formula, space group, case, functional, specific surface energy [J m-2]
TiN2, I4/mcm, (112) surface, GGA-PBE, 1.76
demicheleite-(Br) (bismuth sulfide bromide), "Pnma, #62", (201) face, r²SCAN+rVV10, 0.28